Simulation summary

Task: estimate the r2SCAN+rVV10 result for MgHgSe<sub>2</sub> (space group R3m).
Answer: band gap pressure coefficient 42.8 meV/GPa, calculated volumetric deformation potential of the energy gap -2.20 eV, calculated change in the smallest direct energy gap per unit volumetric strain -2.20 eV and bulk modulus 51.5 GPa

Task: estimate the r2SCAN+U result for CsFe3(SeO3)2F6 (space group P-3m1).
Answer: band gap pressure coefficient 28.3 meV/GPa, calculated volumetric deformation potential of the energy gap -0.99 eV, logarithmic volume derivative of the magnetic moment 0.01 and bulk modulus 34.9 GPa

Task: estimate the r2SCAN meta-GGA result for Sr2SF2 (space group P-3m1).
Answer: band gap pressure coefficient 50.1 meV/GPa, calculated volumetric deformation potential of the energy gap -3.08 eV, calculated change in the smallest direct energy gap per unit volumetric strain -3.14 eV and bulk modulus 61.4 GPa

Task: estimate the r2SCAN+U result for cubic perovskite AgNiF<sub>3</sub> (space group Pm-3m).
Answer: band gap pressure coefficient -3.5 meV/GPa, calculated volumetric deformation potential of the energy gap 0.36 eV, calculated change in the smallest direct energy gap per unit volumetric strain 1.63 eV, logarithmic volume derivative of the magnetic moment 0.06 and bulk modulus 103 GPa

Q: What does r2SCAN meta-GGA give for Ag<sub>2</sub>ZnScF<sub>7</sub> (space group Imm2)?
A: The band gap pressure coefficient is -34.5 meV/GPa, the calculated volumetric deformation potential of the energy gap is 2.36 eV, the calculated change in the smallest direct energy gap per unit volumetric strain is 2.01 eV and the bulk modulus is 68.4 GPa.

Q: What does r2SCAN meta-GGA give for Ba4SrSn5O15 (space group R-3m)?
A: The band gap pressure coefficient is 81.7 meV/GPa, the calculated volumetric deformation potential of the energy gap is -13.1 eV and the bulk modulus is 160 GPa.

Q: What does r2SCAN+rVV10 give for BiAuF<sub>8</sub> (space group P2<sub>1</sub>/m)?
A: The band gap pressure coefficient is -95.4 meV/GPa, the calculated volumetric deformation potential of the energy gap is 3.66 eV, the calculated change in the smallest direct energy gap per unit volumetric strain is 3.74 eV and the bulk modulus is 38.4 GPa.

Q: What does r2SCAN+rVV10 give for CaSnTe<sub>2</sub> (space group P4/mmm)?
A: The band gap pressure coefficient is -53.8 meV/GPa, the calculated volumetric deformation potential of the energy gap is 2.39 eV, the calculated change in the smallest direct energy gap per unit volumetric strain is 2.39 eV and the bulk modulus is 44.4 GPa.

Task: estimate the r2SCAN meta-GGA result for CdZnO2 (space group Cm).
Answer: band gap pressure coefficient 11.2 meV/GPa, calculated volumetric deformation potential of the energy gap -1.46 eV, calculated change in the smallest direct energy gap per unit volumetric strain -1.46 eV and bulk modulus 131 GPa

Q: What does r2SCAN+rVV10 give for Sc<sub>2</sub>TeS<sub>2</sub> (space group Immm)?
A: The band gap pressure coefficient is -85.4 meV/GPa, the calculated volumetric deformation potential of the energy gap is 4.64 eV, the calculated change in the smallest direct energy gap per unit volumetric strain is 1.61 eV and the bulk modulus is 54.4 GPa.

Task: estimate the r2SCAN+rVV10 result for AgIn<sub>4</sub>GaSe<sub>8</sub> (space group P-42m).
Answer: band gap pressure coefficient 33.7 meV/GPa, calculated volumetric deformation potential of the energy gap -1.13 eV, calculated change in the smallest direct energy gap per unit volumetric strain -0.57 eV and bulk modulus 33.6 GPa

Task: estimate the r2SCAN+rVV10 result for RhI<sub>3</sub> (space group C2/m).
Answer: band gap pressure coefficient -44.3 meV/GPa, calculated volumetric deformation potential of the energy gap 0.88 eV, calculated change in the smallest direct energy gap per unit volumetric strain 2.55 eV and bulk modulus 19.9 GPa